{"formula": "clean (2×2)-reconstructed GaN(0001) with gallium adatoms", "case": "reaction PH3(g) → PH2* + H* (dissociative adsorption; PH2 goes to the Ga rest atom and H to the Ga adatom) at an adatom and the nearest rest atom (bare Ga and bare Ga), slab model with a 1.05 nm² lateral cell", "xc": "r²SCAN+rVV10", "TS distance between the P and Ga atoms that become bonded [Å]": 2.36, "TS distance between the H and Ga atoms that become bonded [Å]": 2.07, "R(P-H) in the transition-state geometry, bond broken [Å]": 1.72, "lower bound on ν‡ (imaginary mode, absolute value) [cm^-1]": 873}
{"formula": "β-Si3N4", "sg": "P63/m", "case": "interstitial Fe, charge +1, 3 unpaired electrons", "xc": "HSE06 (partly with r²SCAN force constants) + T-matrix", "remark": "not checked against measurements; the defect's scattering is probably a little low; a weak resonance can come from the cell's size; leaves out scattering by the defect's spin or reorientation; this method makes the pure crystal's conductivity far too high", "ν_res for phonon scattering [THz]": 4.3}
{"formula": "InGaZnO4 (R3m) with W on 25% of the Zn sites (3.1×10²¹ cm⁻³)", "case": "crystal with Ga and Zn in separate layers, periodic array of neutral dopants, at the undoped r2SCAN lattice, site symmetry m, no spin-orbit coupling", "xc": "TASK on r²SCAN geometries", "remark": "not checked against measurements; another form is close in energy, and other methods may prefer it; its carriers are neither clearly free nor bound; the conduction band edge is ill-defined", "doping-induced shift of the lowest sublevel of the split conduction band edge (majority spin) [eV]": -0.617, "percentage spectral weight in the lowest-lying majority-spin level of the split conduction band bottom [%]": 67, "majority-spin energy shift due to doping of the second-lowest-lying level of the split conduction band bottom [eV]": 0.003, "spectral weight of the second-lowest level into which the conduction band edge splits (majority spin) [%]": 19, "shift on doping of the third-lowest level into which the conduction band edge splits (majority spin) [eV]": 1.087, "spectral weight of the third-lowest level into which the conduction band edge splits (majority spin) [%]": 12}
{"formula": "gas-phase dissociative ionization e⁻ + Si2Me6 → SiMe2(SiMe3) + CH3⁺ + 2 e⁻", "xc": "CCSD(T)//ωB97X-D3(BJ)", "remark": "not checked against measurements", "thermochemical reaction threshold ΔE(0 K) [eV]": 13.55}
{"formula": "m-ZrO2 (-111) slab in vacuum (P21/c, 2 cation layers)", "case": "4 O per face in a 44 Å² surface unit cell, each replaced with 2 F", "xc": "HSE06 on r²SCAN+rVV10 geometries", "remark": "not checked against measurements; it may have no barrier to the lower form; only metastable; the k-mesh can miss a band edge", "higher of the two faces' vacuum levels minus the valence band edge energy [eV]": 10.65, "surface ionization potential on the side where the vacuum level lies lower [eV]": 10.57, "electron affinity Eea of the termination with the higher vacuum energy [eV]": 4.43, "electron affinity of the surface with the lower vacuum level [eV]": 4.35, "calculated E_gap (counting any surface states) [eV]": 6.2}
{"formula": "gaseous NbCl4", "case": "name: niobium tetrachloride", "xc": "ωB97X-D3(BJ)", "Nb–Cl interatomic distance (central atom to ligand) [Å]": 2.262, "smallest ∠(Cl–Nb–Cl) [°]": 106, "θ_max(Cl–Nb–Cl) [°]": 117}
{"formula": "Sn_3 on the (101) face of α-cristobalite SiO2, single silanol number 4.9 OH/nm²", "case": "lowest-lying isomer found, unreacted with the support", "xc": "r²SCAN+rVV10", "remark": "this method missed its lab check; the flat form isn't level", "Eb/n relative to isolated adatoms (positive = attractive) [eV]": 1.26, "adatom detachment energy (one atom, final state an isolated adatom) [eV]": 2.14, "average binding energy per atom of the supported cluster, free-atom reference (positive = bound) [eV]": 2.03}
{"formula": "CH3–Si(111) with 100% coverage of the atop sites", "case": "surface Si atom (bonded to 4 Si; 2.7 Å below the surface's top heavy atom; one of 9 alike)", "xc": "r²SCAN on r²SCAN+rVV10 geometries", "Bader charge on Si in the ground state [e]": -0.14, "net Bader charge of the core-ionized silicon atom, core-hole charge included [e]": -1.56}
{"formula": "amorphous InGaZnO4 with 6.9 OH per nm²", "case": "reaction O-AlMeCl* + H2O → O-AlCl(OH)* + CH4 (co-reactant's ligand exchange; following O-H* + AlMe2Cl → O-AlMeCl* + CH4; the grafted Al is bonded to one O and one OH of the surface), 1.16 nm² cell", "xc": "ωB97M-V//r²SCAN+rVV10", "remark": "not checked against measurements; one patch of a glass that a learned potential made; other bonds change too", "overall reaction energy, from separated reactants to separated products [eV]": -1.45, "reaction energy from separated reactants to adsorbed products, before desorption [eV]": -1.73, "desorption energy of the volatile product [eV]": 0.28}
{"formula": "90° (011) domain wall with head-to-tail polarization in ferroelectric Pca2_1 Hf0.75Zr0.25O2", "case": "a twin that exchanges b and c, by the operation (a,c,-b), cations ordered with one Zr in each 12-atom cell", "xc": "r²SCAN+rVV10", "mean Zr bond length inside a domain [Å]": 2.158, "mean Hf bond length inside a domain [Å]": 2.143, "average zirconium bond length at the domain wall [Å]": 2.193, "average hafnium bond length at the domain wall [Å]": 2.150, "⟨d(Hf)⟩, saddle point of wall motion [Å]": 2.164, "⟨d(Zr)⟩, saddle point of wall motion [Å]": 2.207}
{"formula": "O substituting for one Cu atom at a depth of 1.8 Å in Cu(100)", "case": "O shifts off the site during geometry optimization", "xc": "RPBE on rescaled rev-vdW-DF2 geometries", "remark": "the same calculation in rev-vdW-DF2 missed its lab check on pure metals; metastable, as the impurity lies over 1 eV lower away from the site", "incorporation energy of O in place of Cu (vs. gaseous H2O less H2 for O, crystalline Cu for the removed atom) [eV]": 2.88, "segregation energy ΔE_seg referenced to a like site 5.4 Å beneath the surface (negative values favour this site) [eV]": -0.02}
{"formula": "an isolated pair of neutral H and Sb atoms", "case": "lowest electronic state found, head-on collision, by centre-of-mass energy", "xc": "scalar-relativistic ωB97M-V", "remark": "not checked against measurements", "apsis of the collision at 1000 eV [Å]": 0.204, "apsis of the collision at 3000 eV [Å]": 0.109}
{"formula": "thermal ALD of CoSi on Co/Si-terminated CoSi(100) from Co(CO)3(NO), then SiH4, then H2", "case": "doses: 10 Pa for 2 s then 100 Pa for 10 s then 100 Pa for 10 s, with 5 s purges", "xc": "a mean-field microkinetic model on optB88-vdW//rev-vdW-DF2 (worse than guessing on published processes)", "remark": "this model missed its lab check; growth from the precursor alone may be false; the model has no sink for the precursor's carbon, so any that stays limits growth; saturation is unsure, as dense layers rebuild the surface; self-limited growth, off the film's composition; the amount may depend on the film's assumed reach", "net Co GPC at 200 °C [atoms/nm²]": 18, "net Si GPC at 200 °C [atoms/nm²]": 37, "net Co GPC at 300 °C [atoms/nm²]": 16, "net Si GPC at 300 °C [atoms/nm²]": 32, "net Co GPC at 400 °C [atoms/nm²]": 29, "net Si GPC at 400 °C [atoms/nm²]": 58}
{"formula": "clean Ir(111)", "case": "C atom (bonded to O and W; one of 4 alike) of intact adsorbed W(CO)6, adsorbed at an areal density of 0.98/nm²", "xc": "r²SCAN ΔSCF on r²SCAN+rVV10 geometries", "remark": "its lab check passed, but had no case like this; at best metastable, as a reacted form is lower", "C 1s core-level binding energy (CLBE, Fermi-level reference, aligned to one measured peak) [eV]": 285.95}
{"formula": "thermal atomic layer deposition of Mo on Mo(321) from MoOCl4 and NH3, with MoOCl4 dosed first", "case": "doses: 10 Pa for 2 s then 100 Pa for 10 s, with 5 s purges", "xc": "a mean-field microkinetic model on optB88-vdW//rev-vdW-DF2 (worse than guessing on published processes)", "remark": "this model missed its lab check; every site acts as a step edge in the model; saturation is unsure, as dense layers rebuild the surface; no growth of Mo, with solid MoO2 favoured; that may be false, as this functional puts deposition too far uphill; not yet steady", "net Mo GPC at 100 °C [atoms/nm²]": 0.00}
{"formula": "a 6-atom Pt cluster on bare monoclinic HfO2(-111)", "case": "lowest form found, unreacted with the surface", "xc": "DFT (PBEsol)", "remark": "the same calculation in r2SCAN+rVV10 missed its lab check; rests on an intact structure that is metastable against reacting with the surface", "Eb/n relative to isolated adatoms (positive = attractive) [eV]": 1.35, "adatom detachment energy (one atom, final state an isolated adatom) [eV]": 1.42, "excess energy per atom relative to the bulk metal [eV]": 1.67, "energy required to break up into separate 4- and 2-atom clusters on the surface [eV]": 1.72, "energy required to break up into separate 3- and 3-atom clusters on the surface [eV]": 1.50}
{"formula": "HfZrO4", "sg": "Pc", "case": "vacancy of O, an ordered alloy, in its lowest form at each charge", "xc": "hybrid DFT (HSE06)", "remark": "the supercell may bias an open shell's anisotropy; its two charges lie on unlike sites or axes; not checked against measurements", "ε(+2/+1) − E_VBM at ΔV/V = -1.5% (hydrostatic) [eV]": 3.686, "ε(+2/+1) − E_VBM at ΔV/V = +1.5% (hydrostatic) [eV]": 3.771, "thermodynamic transition level ε(+2/+1) relative to the valence band maximum under -2% biaxial strain in the (001) plane [eV]": 3.682, "thermodynamic transition level ε(+2/+1) relative to the valence band maximum under +2% biaxial strain in the (001) plane [eV]": 3.778, "Fermi level above EV at which the stable charge state changes between +2 and +1, at -1% strain under uniaxial stress along [100] [eV]": 3.717, "Fermi level above EV at which the stable charge state changes between +2 and +1, at +1% strain under uniaxial stress along [100] [eV]": 3.742}
{"formula": "amorphous In-Ga-Zn oxide (In:Ga:Zn = 2:1:3)", "case": "In atom (bonded to 5 O; 2.99 Å from the defect) at an O vacancy (charge +2; the missing O was bonded to 1 In, 1 Ga and 2 Zn; nearest metals Zn at 2.1 Å, Zn at 2.1 Å, In at 2.4 Å, Ga at 2.6 Å and In at 3.0 Å)", "xc": "LAK on r²SCAN geometries", "remark": "such values missed their lab check, which had only other elements; a learned potential made the glass; the sign means little, as η is near 1", "¹¹⁵In quadrupolar coupling constant C_Q [MHz]": -141}
{"formula": "the aqueous cleavage of the Si-Sn bond of SiF3-SnH3 (a cluster model of SiGeSn) by OH⁻", "case": "3 further explicit waters, etchant at 1 mol/L, associative path", "xc": "r²SCAN-D4/SMD//B3LYP-D4", "remark": "this method missed its lab check", "Gibbs energy of the fourth intermediate relative to the separated reactants (with the bond broken and a new group on the center, 25 °C) [kJ/mol]": -83.5, "Gibbs free energy of TS5 (H transfer) relative to the separated reactants at 25 °C [kJ mol⁻¹]": -78.1, "G(product complex) − G(separated reactants) at 25 °C [kJ mol⁻¹]": -158.6}
{"formula": "bare TiN(100)", "case": "bis(ethylbenzene)molybdenum adsorbed on a full inhibitor layer of butanethiol (bound by BuSH → C4H9S* + ½ H2; 5.6 per nm²), less one molecule per cell,, 1.78 nm² cell, gas at 10 Pa", "xc": "transition-state theory on r²SCAN+rVV10", "remark": "not checked against measurements; a structure isn't fully relaxed; its electronic state is in doubt; the reference layer relaxed to a lower form; with estimated vibrations", "log10 of the equilibrium site occupancy (fraction of sites) by the intact molecule at 250 °C, neglecting reactions": -8.5}
{"formula": "wurtzite AlN carrying Ti on the cation sublattice at 2.08% site occupancy and C on the anion sublattice at 2.08% site occupancy", "case": "zero stress, one Al47TiCN47 special quasirandom structure (SQS)", "xc": "r²SCAN+rVV10", "κ⊥ (static, perpendicular to c, fixed strain)": 7.92, "static dielectric constant along c at fixed strain": 9.59}
{"formula": "gaseous Sb(vinyl)3", "case": "name: trivinylantimony", "xc": "PBE0-D3(BJ)//ωB97X-D3(BJ)", "remark": "not checked against measurements", "vertical IE [eV]": 8.31, "IE_ad (rearranged cation structure) [eV]": 6.37}
{"formula": "loss of one H atom from adsorbed MoO(OH)Br2 to the surface, forming MoO2Br2* and H*, on Si-terminated MoSi2(112) in the tetragonal phase", "xc": "harmonic transition-state theory on optB88-vdW//rev-vdW-DF2", "remark": "the same calculation in rev-vdW-DF2 missed its lab check on barriers; the surface itself rearranges; the saddle is mainly another motion than the bond's breaking; further bonds break past the saddle", "log10 k_fwd (s⁻¹) at 200 °C": 2.6, "log10 k_fwd (s⁻¹) at 300 °C": 4.4, "log10 k_fwd (s⁻¹) at 400 °C": 5.8, "lg(k_rev/s⁻¹) at 300 °C, site-normalised, unit coverages": 0.7}
{"formula": "second transition state in the aqueous cleavage of the Ge-Ge bond of Ge(OH)3-GeH3 (a cluster model of germanium) by OH⁻", "case": "3 further explicit waters, etchant at 1 mol/L, associative path; at this point: Ge-Ge breaks", "xc": "B3LYP-D4/C-PCM", "internuclear distance of the scissile Ge–Ge bond to the leaving group [Å]": 3.388, "imag. freq. (abs. value) [cm^-1]": 66}